Computed values

Q: What does r2SCAN give for orthorhombic Sr₃AuZn (Pmmn, no. 59)?
A: The reflectivity (450 nm) is 43 %, the reflectivity (550 nm) is 63 %, the reflectivity (633 nm) is 70 % and the reflectivity (650 nm) is 71 %.

Task: estimate the r2SCAN result for monoclinic AgCu₄(AsO₄)₃ (C2/c, no. 15).
Answer: calculated bandgap energy 1.15 eV

Task: estimate the r2SCAN + spin-orbit coupling result for C12H23NO6 (P1).
Answer: r2SCAN-calculated gap including spin-orbit effects 5.01 eV

Q: What does r2SCAN give for tetragonal Rb₃PdF₅ (P4/mbm, no. 127)?
A: The ΔE(VB1–VB2) is 0.00 eV.

Q: What does r2SCAN+rVV10 shifted to the HSE06 gap give for C13H9Fe2NO6S (P-1)?
A: The RI at 589 nm (19° from the c axis) is 1.91, the index of refraction at 52° to the b-axis for a wavelength of 589 nm is 1.99 and the real part of the refractive index at 589 nm with the electric field 31° off the a axis is 2.14.

Task: estimate the r2SCAN+rVV10 result for C2H8N2 (P21/c).
Answer: m_e* (11° from [101̄]) 0.56 m0, electron effective mass m_e* along the b direction 0.58 m0 and m_e* (16° from [101]) 1.4 m0

Q: What does HSE06 give for Co4Ge5 (P-4c2)?
A: The calculated bandgap energy is 0.00 eV.

Task: estimate the r2SCAN+rVV10 result for rhombohedral InSnSb₂ (R3̄m, no. 166).
Answer: electron occupation of the 5s subshell per indium atom 1.3, occupied In 5s band center relative to the Fermi level -5.17 eV, electron occupation of the 5p subshell per indium atom 1.8, electron occupation of the 5s subshell per tin atom 1.6, occupied Sn 5s band center relative to the Fermi level -6.88 eV and electron occupation of the 5p subshell per tin atom 2.3

Q: What does r2SCAN give for rhombohedral CsBi(SeO₄)₂ (R3̄, no. 148)?
A: The average Bader volume of Cs is 37.3 Å^3, the average Bader volume of Bi is 17.9 Å^3, the average Bader volume of Se is 8.7 Å^3 and the average Bader volume of O is 17.9 Å^3.

Task: estimate the r2SCAN result for Zr3FeZn2 (Cmmm).
Answer: enthalpy of formation -0.22 eV per atom

Task: estimate the r2SCAN result for orthorhombic WPt (Amm2, no. 38).
Answer: ε″ (interband, 3 eV) 28 and ε″ (interband, 5 eV) 14

Q: What does r2SCAN give for ilmenite-type ZnTiO₃ (R3̄, no. 148)?
A: The G is 62.7 GPa, the Young's modulus E is 170 GPa, the Poisson ratio (ν) is 0.35, the calculated density is 5.20 g cm⁻³, the hydrostatic bulk modulus is 191 GPa and the universal anisotropy index A^U is 1.7.
In the lab, it shows a density of 5.12 g/cm³ (298 K).